1. KLiTlAs (R3m), on the lattice of KLiTlSb: PET-OMAD-S (machine-learned potential) VRH shear modulus G 7.30 GPa, polycrystalline Young's modulus (Hill) 17.91 GPa, elastic tensor component C11 24.90 GPa, elastic tensor component C12 9.00 GPa, elastic tensor component C13 3.27 GPa, elastic tensor component C33 19.39 GPa
2. Zr4N (Cmce): MACE-MPA-0 (machine-learned potential) VRH shear modulus G 44.35 GPa, polycrystalline Young's modulus (Hill) 117.8 GPa, Poisson's ratio from the Hill-averaged bulk and shear moduli 0.328, longitudinal sound velocity vl (polycrystalline) 5.165 km s⁻¹, transverse elastic wave velocity in the polycrystal 2.615 km s⁻¹, elastic-constant Debye temperature TD 324.8 K
3. Ag3BiSe4 (I-42m): PET-OMat-S (machine-learned potential) VRH shear modulus G 9.20 GPa, polycrystalline Young's modulus (Hill) 25.80 GPa, elastic tensor component C11 51.65 GPa, elastic tensor component C12 40.45 GPa, elastic tensor component C13 40.60 GPa, elastic tensor component C33 50.46 GPa
4. C34H24O2 (C2/c): r2SCAN+D3(BJ) VRH shear modulus G 4.76 GPa, polycrystalline Young's modulus (Hill) 12.43 GPa, Poisson's ratio from the Hill-averaged bulk and shear moduli 0.305
5. Ba2NRuZn (P4/mmm): SevenNet-0 (machine-learned potential) VRH shear modulus G 17.38 GPa, polycrystalline Young's modulus (Hill) 46.26 GPa, elastic tensor component C11 56.16 GPa, elastic tensor component C12 20.71 GPa, elastic tensor component C13 29.36 GPa, elastic tensor component C33 207.4 GPa
6. CGa2GeMn4 (P-3m1): SevenNet-l3i5 (machine-learned potential) VRH shear modulus G 41.76 GPa, polycrystalline Young's modulus (Hill) 108.5 GPa, elastic tensor component C11 108.9 GPa, elastic tensor component C12 53.07 GPa, elastic tensor component C13 89.75 GPa, elastic tensor component C33 215.1 GPa
7. La3Au3AsP2H3 (R3): DFT (PBEsol) VRH shear modulus G 51.32 GPa, polycrystalline Young's modulus (Hill) 130.0 GPa, elastic tensor component C11 197.6 GPa, elastic tensor component C12 72.06 GPa, elastic tensor component C13 55.87 GPa
8. Mg2O6PbZr (R3): DFT (PBEsol) VRH shear modulus G 74.15 GPa, polycrystalline Young's modulus (Hill) 189.7 GPa, elastic tensor component C11 261.0 GPa, elastic tensor component C12 114.3 GPa, elastic tensor component C13 85.39 GPa
9. Al4Co2IrNi (Pmm2): r2SCAN meta-GGA (remark: doubtful) VRH shear modulus G 116.2 GPa, polycrystalline Young's modulus (Hill) 289.7 GPa, Poisson's ratio from the Hill-averaged bulk and shear moduli 0.247, longitudinal sound velocity vl (polycrystalline) 6.513 km s⁻¹, transverse elastic wave velocity in the polycrystal 3.775 km s⁻¹, elastic-constant Debye temperature TD 542.7 K
10. Ca4V3O10 (I4/mmm): SevenNet-0 (machine-learned potential) VRH shear modulus G 58.26 GPa, polycrystalline Young's modulus (Hill) 153.2 GPa, elastic tensor component C11 197.9 GPa, elastic tensor component C12 77.21 GPa, elastic tensor component C13 114.1 GPa, elastic tensor component C33 265.4 GPa
11. Ag3LiSc4 (P4/mmm): PET-OMAD-S (machine-learned potential) VRH shear modulus G 28.24 GPa, polycrystalline Young's modulus (Hill) 74.14 GPa, elastic tensor component C11 87.56 GPa, elastic tensor component C12 59.48 GPa, elastic tensor component C13 54.33 GPa, elastic tensor component C33 82.61 GPa
12. Ir2Mo3NiSi3 (P3m1), in the Mo3Co2NiSi3 lattice: PET-OMat-S (machine-learned potential) VRH shear modulus G 26.88 GPa, polycrystalline Young's modulus (Hill) 78.30 GPa, elastic tensor component C11 306.6 GPa, elastic tensor component C12 289.6 GPa, elastic tensor component C13 276.0 GPa, elastic tensor component C33 420.7 GPa